DFT results

* A15 Cr₃Pt: r2SCAN density of states within about 0.4 eV of the Fermi energy 1.333 states/eV per atom
* Mg5PtZn4 (space group P4/mmm): PBEsol (remark: doubtful) density of states within about 0.4 eV of the Fermi energy 0.271 states/eV per atom
* TaVFe (space group Imma): r2SCAN density of states within about 0.4 eV of the Fermi energy 1.055 states/eV per atom, Hill shear modulus 87.57 GPa, Hill-averaged Young's modulus 234.8 GPa, Poisson's ratio (Voigt–Reuss–Hill average) 0.341, polycrystalline longitudinal sound velocity 5.568 km s⁻¹, polycrystalline shear wave velocity 2.737 km s⁻¹
* LaRhPdSbAs (space group No. 129): HSE06 density of states within about 0.4 eV of the Fermi energy 0.305 states/eV per atom
* VMo₂TaS₈ (space group No. 44), neutral Vac_S center (site 3 of 4), 24-atom cell: LDA density of states within about 0.4 eV of the Fermi energy 0.478 states/eV per atom, spin polarization around the Fermi energy -2.20 %, total magnetization of the cell 1.332 μ_B, max. atomic spin moment ms 0.491 μ_B
* Ba2Pt4Ga3Sb (space group C222), neutral Ga vacancy (4-fold site), 30-atom cell: r2SCAN density of states within about 0.4 eV of the Fermi energy 0.440 states/eV per atom
* ZrI₂Cl (space group No. 38), Te_I center (site 2 of 3), 1 in 16: rVV10 density of states within about 0.4 eV of the Fermi energy 0.431 states/eV per atom
* Cu2PdGeSe4 (space group I-42m), As substituting for Se, 1 in 16: r2SCAN+rVV10 density of states within about 0.4 eV of the Fermi energy 0.522 states/eV per atom
* ZrNb₃V₈ (space group No. 156): HISS density of states within about 0.4 eV of the Fermi energy 0.774 states/eV per atom
* Zr₃Co₂In₃ (space group No. 157), neutral In_Co center, 24-atom cell: HSEsol density of states within about 0.4 eV of the Fermi energy 0.373 states/eV per atom
* LaPdCd (space group No. 157), Li_Pd center (next to 3 Cd and 6 La), 1 in 9: PBEsol density of states within about 0.4 eV of the Fermi energy 0.729 states/eV per atom
* Ca₂Cu₄ZnGe₃ (space group No. 115): HSE06 density of states within about 0.4 eV of the Fermi energy 0.332 states/eV per atom
* FeIr₂ (space group No. 164), Co_Fe center, 1 in 9: HSEsol density of states within about 0.4 eV of the Fermi energy 0.652 states/eV per atom, spin polarization around the Fermi energy 2.19 %, total magnetization of the cell 28.53 μ_B, max. atomic spin moment ms 3.461 μ_B
* BaNbNiAs₂ (space group No. 119): HISS density of states within about 0.4 eV of the Fermi energy 0.492 states/eV per atom
* Pt₃In₄ (space group No. 166), neutral In_Pt center (next to 6 In and 2 Pt), 28-atom cell: HSE12s density of states within about 0.4 eV of the Fermi energy 0.352 states/eV per atom
* ScZrRuAg (space group P4mm): r2SCAN density of states within about 0.4 eV of the Fermi energy 0.749 states/eV per atom